TaSe2, sheet, two layers, turned 180°, Se over Se
functional: LDA
work function: 5.0 eV

NbSeTe, sheet, two layers, parallel, Se over Nb
functional: LDA
remark: doubtful
work function: 5.3 eV